Simulation summary

Al-doped orthorhombic Pbcn HfO2 with 6.25% of cation sites doped and charge-compensating O vacancies on 1.56% of O sites, -2% biaxial strain relative to the polar phase's (001) plane, lowest-energy orientation for this phase, one Hf30Al2O63 SQS cell | HSE06 on r2SCAN+rVV10 geometries (remark: not checked against measurements) | energy relative to the polar orthorhombic Pca2_1 film -48.5 meV per formula unit
antipolar orthorhombic Pbca Hf0.5Zr0.5O2 with an yttrium cation fraction of 6.25% and a compensating oxygen-vacancy concentration of 1.56% of O sites, 0% biaxial strain relative to the polar phase's (001) plane, lowest-energy orientation for this phase, one Hf15Zr15Y2O63 SQS cell | r2SCAN+rVV10 (remark: not checked against measurements) | energy relative to the polar orthorhombic Pca2_1 film -11.0 meV per formula unit
antipolar Pbca phase of HfO2, coherent with the (011) plane of the polar phase at +1% biaxial strain, in its own most stable orientation | r2SCAN+rVV10 (remark: not checked against measurements) | energy relative to the polar orthorhombic Pca2_1 film -14.3 meV per formula unit
orthorhombic Pca2₁ Hf0.5Zr0.5O2, -1% biaxial strain relative to the polar phase's (111) plane, lowest-energy orientation for this phase, one Hf16Zr16O64 SQS cell | HSE06 on r2SCAN+rVV10 geometries (remark: not checked against measurements) | energy relative to the polar orthorhombic Pca2_1 film 0.0 meV per formula unit
antipolar orthorhombic Pbca ZrO2 with a barium cation fraction of 3.12% and a compensating oxygen-vacancy concentration of 1.56% of O sites, -2% biaxial strain relative to the polar phase's (001) plane, lowest-energy orientation for this phase, one Zr31BaO63 SQS cell | DFT-LDA (remark: not checked against measurements) | energy relative to the polar orthorhombic Pca2_1 film -42.2 meV per formula unit
Sc-doped m-ZrO2 (P21/c), 6.25 cat% Sc, with 1.56% compensating O vacancies, +3% biaxial strain relative to the polar phase's (111) plane, lowest-energy orientation for this phase, one Zr30Sc2O63 SQS cell | HSE06 on r2SCAN+rVV10 geometries (remark: not checked against measurements; the polar phase is strongly distorted) | energy relative to the polar orthorhombic Pca2_1 film -40.0 meV per formula unit
tetragonal (P42/nmc) HfO2 with Ce on 6.25% of the cation sites, clamped to the polar phase's (001) plane at -3% biaxial strain, in its own lowest orientation, one quasi-random Hf30Ce2O64 cell | DFT-LDA (remark: the same calculation in r2SCAN+rVV10 missed its lab check) | energy relative to the polar orthorhombic Pca2_1 film 15.3 meV per formula unit
polar orthorhombic (Pca21) ZrO2 with Ti on 6.25% of the cation sites, clamped to the polar phase's (111) plane at +1% biaxial strain, in its own lowest orientation, one quasi-random Zr30Ti2O64 cell | DFT-LDA (remark: not checked against measurements) | energy relative to the polar orthorhombic Pca2_1 film 0.0 meV per formula unit
Ca-substituted polar orthorhombic HfO2 with Ca on 3.12% of cation sites and 1.56% of the O sites vacant to compensate it, +1% biaxial strain relative to the polar phase's (111) plane, lowest-energy orientation for this phase, one Hf31CaO63 SQS cell | DFT (PBEsol) (remark: not checked against measurements) | energy relative to the polar orthorhombic Pca2_1 film 0.0 meV per formula unit
Si-substituted Pbca HfO2 (antipolar orthorhombic), Si/(all cations) = 6.25%, 0% biaxial strain relative to the polar phase's (111) plane, lowest-energy orientation for this phase, one Hf30Si2O64 SQS cell | r2SCAN+rVV10 (remark: not checked against measurements) | energy relative to the polar orthorhombic Pca2_1 film 15.6 meV per formula unit